Calculated properties

| formula | space group | system | theory | remark | result |
|---|---|---|---|---|---|
| In-Ga-Zn oxide (amorphous, 2:1:1 metal atomic ratio) | - | O atom (neighbours Zn at 2.00 Å (which has 5 O), Zn at 2.03 Å (4 O), In at 2.11 Å (5 O), In at 2.19 Å (5 O)), defect-free quenched configuration #4, spectral broadening 1 eV, measured ZnO peak used as the energy calibration standard | r2SCAN with half a core hole | such values missed their lab check; a learned potential made the glass | peak energy of the O K-edge absorption (5th of 5 peaks) 543.3 eV |
| clean (0001) surface of ruthenium | - | reaction Ru(PhEt)(Et-chd) → Ru(PhEt)* + Et-chd* (Ru(PhEt)(Et-chd) = (1-ethyl-1,4-cyclohexadiene)(ethylbenzene)ruthenium) at a full inhibitor layer of butanal (bound by butanal → C4H7O* + ½ H2; 3.8 per nm²), less one molecule per cell,, 1.57 nm² periodic slab, gas held at 10 Pa | transition-state theory on rev-vdW-DF2//r2SCAN+rVV10 | not checked against measurements; from a constrained structure, not a true saddle; the inhibitors move aside, over an unknown barrier; with estimated vibrations | log10 of the rate constant of the reaction from the adsorbed state in s⁻¹ (250 °C) -3.2 |
| amorphous In-Ga-Zn oxide (In:Ga:Zn = 1:1:4) | - | O atom (bonded to 1 In and 3 Zn at 1.94 to 2.20 Å) (the lower in coupling of 2 such), defect-free, quenched sample 1 | r2SCAN | such values missed their lab check; a learned potential made the glass | quadrupole coupling C_Q of ¹⁷O -2.19 MHz; field-gradient asymmetry η 0.66 |
| gas-phase dissociative electron attachment e⁻ + TiCp(OMe)3 → TiCp(OMe)2 + OCH3⁻ | - | - | PBE0-D3(BJ)//ωB97X-D3(BJ) | not checked against measurements | thermochemical threshold energy at 0 K 1.98 eV |
| (101) face of alpha-cristobalite SiO₂ carrying 4.9 hydroxyls per square nanometre as single silanols | - | O atom (in C13H17HfO4; bonded to C and O; one of 2 alike) of the adsorbed product of the step O-Hf(MeCp)2(OMe)* + O3 → O-Hf(MeCp)(OMe)(MeCpO3)* (earlier: Hf(MeCp)2Me(OMe) binds at O-H and loses Me as CH4), at a coverage of 0.61/nm² | r2SCAN ΔSCF on r2SCAN+rVV10 geometries | its lab check passed, but had no case like this; the product may have lower forms; less sure, as electrons probably drifted into a level that the hole pulls down | core-level O 1s binding energy (from the vacuum level of the adsorbate-free surface, calibrated to one measured line) 538.97 eV; core-level O 1s binding-energy shift (relative to the substrate's own line) 0.99 eV; final-state (screening) part of the O 1s shift (relative to the substrate's own line) -0.71 eV |
| an extra Ru atom in amorphous HfAl2O5 | - | charge -1, Fermi level at mid-gap, mean over cells' lowest sites | r2SCAN | not checked against measurements; a learned potential made the glass; the glass settled further in some cells | solution energy (against bulk Ru) 4.56 eV; solution energy (against a free Ru atom) -1.72 eV |
| Ti in place of one N atom 4.8 Å below the N-terminated ε-TaN(10-11) surface | - | Ti moves off-site on relaxation | r2SCAN+rVV10 on rescaled rev-vdW-DF2 geometries | the same calculation in rev-vdW-DF2 missed its lab check on pure metals; metastable, as a structure with a displaced host atom lies over 1 eV lower | substitution energy (Ti taken from solid Ti, N returned to gaseous NH3 minus 3/2 H2) 8.91 eV |
| amorphous indium-gallium oxide (1:1 In:Ga) | - | O atom (neighbours Ga at 1.88 Å (which has 5 O), Ga at 1.89 Å (4 O), In at 2.17 Å (5 O)), defect-free quenched configuration #1, spectral broadening 1 eV, measured ZnO peak used as the energy calibration standard | r2SCAN with a full core hole | such values missed their lab check; a learned potential made the glass | onset of the O K-edge absorption (where the cross-section reaches 0.25 Mb) 532.24 eV; centroid of the O K-edge absorption (over 528 to 548 eV) 538.86 eV; peak energy of the O K-edge absorption (1st of 4 peaks) 534.7 eV; peak energy of the O K-edge absorption (2nd of 4 peaks) 537.9 eV; peak energy of the O K-edge absorption (3rd of 4 peaks) 544.6 eV; peak energy of the O K-edge absorption (4th of 4 peaks) 546.3 eV |
| amorphous Si₃N₄ with surface densities of 4.3 NH₂ and 4.3 NH per nm² | - | MoCl5 adsorbed on a full inhibitor layer of HCOOH (bound by HCOOH + NH2* → CHO2* + NH3; 4.3 per nm²), less one molecule per cell,, 1.16 nm² periodic slab model | transition-state theory on HSE06-D3(BJ)//r2SCAN+rVV10 | not checked against measurements; one patch of a glass that a learned potential made; the slab has a lower form; with estimated vibrations | Arrhenius activation energy of molecular desorption (400 °C) 1.35 eV; log10 of the rate constant of molecular desorption in s⁻¹ (250 °C) 4.6; log10 of the rate constant of molecular desorption in s⁻¹ (400 °C) 7.5; log10 of the rate constant of molecular desorption in s⁻¹ (550 °C) 9.3 |
| surface step SiI₂OC(CH₃)(CHC(CH₃)(O))* → acac* + SiI₂* on the Co/Si-terminated CoSi(100) surface | - | acac: acetylacetonate | harmonic transition-state theory on RPBE//rev-vdW-DF2 | an adsorbate has partly split; the barrier may be too low, as DFT didn't follow the whole path | log10 of the forward rate constant in s⁻¹ (200 °C) 6.1; log10 of the forward rate constant in s⁻¹ (300 °C) 7.2; log10 of the forward rate constant in s⁻¹ (400 °C) 7.9 |
| amorphous HfO2 with 6.7 OH per nm² | - | reaction iPrOH → OiPr* + H* (by O-H scission; iPrOH = isopropanol), 1.19 nm² cell | r2SCAN+rVV10 | one patch of a glass that a learned potential made | Bader charge of the reacting Hf atom at the transition state 2.74 e; Bader charge of the reacting H atom at the transition state 0.62 e |
| atomic O adsorbed on Pt(111), with a quarter layer of O in fcc hollows (2×2) | - | surface coverage 0.94 /nm² | r2SCAN+rVV10 | - | net Bader charge on the adsorbate -0.74 e; work function change on adsorption 0.07 eV; magnitude of the adsorbate's Hirshfeld spin moment 0.00 μB |
| the gas-phase reaction ReCl6 → ReCl5 + Cl | - | - | r2SCAN-D4//PBE0-D3(BJ) | spin-orbit coupling is treated only roughly | bond dissociation enthalpy at 298 K 168.2 kJ/mol |
| [Mn(NH₃)(OH)(H₂O)₄]⁺ dissolved in water | - | spin-5/2 octahedral complex | B3LYP-D4/C-PCM with no outer waters | - | bond length from Mn to ammonia 2.249 Å; bond length from Mn to hydroxide 2.025 Å; shortest bond length from Mn to water 2.294 Å; longest bond length from Mn to water 2.312 Å |
| gas-phase ion-pair formation e⁻ + GeHMe3 → GeMe3⁺ + H⁻ + e⁻ | - | - | ωB97M-V//ωB97X-D3(BJ) | not checked against measurements | thermochemical threshold energy at 0 K 9.08 eV |
| 2H-MoS₂ | P6₃/mmc, #194 | pair made of substitutional O on the S site and substitutional O on the S site (O_S–O_S), 2H stacking, cell parameters taken from experiment, defect charge 0 | r2SCAN | - | Bader charge of Mo (mean over 3 atoms 1.7 Å from the defect's centre) 1.51 e; Bader charge of S (mean over 11 atoms 3.5 Å from the defect's centre) -0.63 e; Bader charge of Mo (one atom 3.6 Å from the defect's centre) 1.25 e; Bader charge of S (mean over 4 atoms 5.7 Å from the defect's centre) -0.63 e |
| a-SiCN:H (21 at.% H, Si₄₆N₃₂C₂₆H₂₈) | - | one NH3 molecule, bottleneck site of one cell, centred 1.05 Å from the nearest atom of the original gas-free glass, encircled by 7 Si, 5 C and 2 N ring atoms, nearest contact hydrogen to hydrogen at 1.61 Å | rev-vdW-DF2 on r2SCAN+rVV10 geometries | not checked against measurements; the glass is a bond-switching model; for the intact gas, which may also react with the glass; one of the path's saddles is unconfirmed, so the barrier may be too low; a lower path may be missing | barrier to permeation (highest point of the easiest path through the glass, relative to the free gas) 2.55 eV; barrier to diffusion (highest point of the easiest path through the glass, relative to the lowest site) 2.82 eV |
| isolated slab with 5 metal-atom layers built from bulk P42/nmc ZrO₂ in the (101) orientation | - | indexed with a = 3.6 Å, b = 3.6 Å, c = 5.2 Å, coverage of 6 H₂O per 45 Å² on each surface | one-shot HSE06 on r2SCAN+rVV10 orbitals and geometries | the same calculation in r2SCAN+rVV10 missed its lab check | surface energy (mean of both faces, relative to the crystal and free H2O at 0 K) -0.58 J/m2; energy change from the bare film (per H2O taken up, negative if favorable) -0.825 eV |
| α-Al2O3 | R-3c | Cu on Al's site, charge +1, spin 1/2, about C1 symmetry, nucleus: Cu with 6 O at 1.86 to 1.99 Å, part of the defect and with the most spin | r2SCAN on HSE06 geometries | transition-metal guests' couplings missed their lab check; much of the isotropic part may be the PAW potential's error; the orbital term is left out, and may be large | isotropic ⁶³Cu hyperfine coupling a -266 MHz |
| OH-terminated amorphous InGaZnO₄ (6.9 OH nm⁻²) | - | reaction O-H* + Ru(EtCp)2 → O-Ru(EtCp)* + EtCpH (Ru(EtCp)2 = bis(ethylcyclopentadienyl)ruthenium) at a full inhibitor layer of butanethiol (bound by BuSH + OH* → C4H9S* + H2O; 5.2 per nm²), less one molecule per cell,, 1.16 nm² periodic slab model | optB88-vdW//r2SCAN+rVV10 | not checked against measurements; one patch of a glass that a learned potential made; the reference layer relaxed to a lower form; the slab has a lower form | reaction energy (from the separated reactants to the separated products) 2.02 eV |
| β-Ga2O3 | C2/m | vacancy on Ga's site, octahedral Ga site, charge -3, no free-carrier scattering, averaged over directions | r2SCAN + T-matrix and Boltzmann transport | this method missed its lab check on dopants that give free carriers; the defect's scattering is probably a little low; a lower structure may have been missed; this charge state may not be the stable one | lattice thermal conductivity at 300 K (1e17 defects/cm³) 18.7 W/(m K); lattice thermal conductivity at 300 K (1e18 defects/cm³) 18.6 W/(m K); lattice thermal conductivity at 300 K (1e19 defects/cm³) 17.9 W/(m K); lattice thermal conductivity at 300 K (1e20 defects/cm³) 13.7 W/(m K); lattice thermal conductivity at 300 K (1e21 defects/cm³) 6.60 W/(m K) |
| wurtzite GaN with Ca on 12.5% of the cation sites and Ti on 12.5% of the cation sites | - | stress-free, one quasi-random Ga36Ca6Ti6N48 cell | r2SCAN+rVV10 | - | effective coordination number of N 3.7; mean bond length of N 1.958 Å |
| Ca-doped polar orthorhombic HfO₂ (Pca2₁) with Ca on 3.12% of cation sites and charge-compensating vacancies on 1.56% of O sites | - | uniform switching with polar-spacer interchange, (001) film, ε_biax = -1%, one quasirandom Hf₃₁CaO₆₃ cell | HSE06 on r2SCAN+rVV10 geometries | not checked against measurements | switching barrier 72.8 meV per formula unit |
| fragmentation of adsorbed CHNH₂ into NH₂ and CH adspecies on Si-terminated CoSi₂(111) | - | - | rev-vdW-DF2 | - | C-N distance in the transition state (breaking bond) 2.22 Å; magnitude of the transition state's imaginary frequency (rigid slab) 276 cm-1; net Bader charge on the adsorbate in the transition state -1.33 e; zero-point correction to the forward barrier -0.10 eV |
| wurtzite Al₀.₆₇Sc₀.₃₃N(0001) capacitor with short-circuited Pt(111) electrodes | - | 8 cation planes thick, ordered alloy with zigzag chains of the rarer cation, fcc Pt strained to fit the film, abrupt single-domain model, with Mg in place of all the outermost cations at its top interface, polarized away from the top interface, at the interface that the polarization points toward | r2SCAN+rVV10 | not checked against measurements | distance from the film's outermost cations to the electrode's first plane 2.40 Å; buckling of the electrode's first plane 0.11 Å; Bader charge of the nearer half of the electrode -5.28 e/nm²; mean Bader charge of the film's outermost N -2.19 e; greatest height of the film's N beyond its outermost cations -0.42 Å |
| NH₃/r-SnO₂(110) (clean) | - | molecular adsorbate, areal density 0.78 nm⁻² | r2SCAN+rVV10 | - | deformation energy of the surface 0.24 eV; deformation energy of the adsorbate 0.03 eV; interaction energy of the deformed adsorbate and surface -2.25 eV; nonlocal dispersion term of the adsorption energy -0.17 eV; zero-point energy change on adsorption 0.13 eV; highest harmonic wavenumber of the adsorbate 3569 cm-1 |
| InSb | F4̄3m, #216 | C substituting for Sb at an intrinsic stacking fault (ISF) on (111), net charge -1 e | HSE06 on r2SCAN geometries (VASP) | not checked against measurements; the reference site may not be converged; uncertain by about 0.005 eV from the potential step across the fault | segregation energy (on the site nearest the fault plane, negative if bound, from the side of the polar fault on which the guest's energy is lower) 0.047 eV; segregation energy (on the lowest site near the fault, negative if bound, from the side of the polar fault on which the guest's energy is lower) 0.021 eV |
| gaseous Ta(NEt)F3⁻ | - | doublet, anion of: (ethylimido)trifluorotantalum | ωB97X-D3(BJ) | - | Ta-N distance 1.801 Å; shortest Ta-F distance (center to ligand) 1.944 Å; longest Ta-F distance (center to ligand) 1.983 Å; smallest F-Ta-F angle 89 degrees; largest F-Ta-F angle 142 degrees; smallest F-Ta-N angle 104 degrees |
| NTa₂ | P3̄1m, #162 | interstitial F atom (Fᵢ), F absorbed from F₂ gas into its preferred site, coordinated to 4 Ta and 3 N | RPBE on rescaled r2SCAN geometries | not checked against measurements | solution energy (without zero-point energy) 0.31 eV; solution energy (with zero-point energy from r2SCAN) 0.38 eV |
| polar orthorhombic (Pca21) Hf0.5Zr0.5O2 with La on 6.25% of the cation sites and compensating vacancies on 1.56% of the O sites | - | (001) film at +1% biaxial strain, one quasi-random Hf15Zr15La2O63 cell, uniform polarization reversal through the tetragonal structure | r2SCAN+rVV10 | the tetragonal structure is no minimum here, so the path may pass by others | mean travel of the anions relative to the cations 0.499 Å; effective charge of an anion over its travel -1.92 e |
| OZn | - | pair made of substitutional Si on the Zn site and a missing Zn atom (Si_Zn–v_Zn), charge +2, spin 1, about Cs symmetry, nucleus: Si with 4 O at 1.62 to 1.68 Å, part of the defect, 4.85 Å from the atom with the most spin | PBEsol on HSE06 geometries | - | net spin on the atom (in its Voronoi cell) 0.000 electrons |
| the L12 Al3Sc(111) / 1 atomic plane of rock-salt TiN(001) / L12 Al3Sc(111) junction | - | listed from the bottom up, matched at 3:10:3 surface cells, strained by up to 2.3%, close-packed rows parallel, the two leads aligned | r2SCAN | this method missed its lab check; an idealized interface | work of adhesion (between the TiN and the upper Al3Sc) 1.65 J/m² |